First-principles data

Task: estimate the LAK result for strontium beryllium phosphide (SrBe2P2) (space group I4/mmm).
Answer: volume 17.1 Å³ per atom